Calculated properties

At the r2SCAN level, the (101) surface of Ni3CuAl2 [P4/mmm] (film thickness 8.2 Å) shows a computed VBM–CBM gap of 0.00 eV.
At the HSE06 level, the (001) surface of calcium peroxide [Immm] (film thickness 6.8 Å) shows a computed VBM–CBM gap of 3.78 eV.
At the r2SCAN+SOC level, the (100) surface of Sr2Pt2Al3 [C2/m] (film thickness 4.9 Å) shows a computed VBM–CBM gap of 0.00 eV.
At the HISS level, the (110) surface of Nb2Te3 [P21/m] (9.5 Å film) shows a computed VBM–CBM gap of 0.73 eV.
According to HSE06, the (110) surface of Nb5V [C2/m] (film thickness 6.1 Å) has a computed VBM–CBM gap of 0.00 eV.
According to LDA, a (11-20)-oriented film of InGa4Bi (ca. 7 Å thick, outermost gallium exchanged for tin) has a computed VBM–CBM gap of 0.00 eV.
At the HSE12 level, the (100) surface of Ti2Ni2CuAl5 [P4/mbm] (film thickness 17.4 Å) shows a computed VBM–CBM gap of 0.00 eV.
According to PBEsol+DMFT, TiTaRu2Al4 [P4mm] has a computed VBM–CBM gap of 0.00 eV.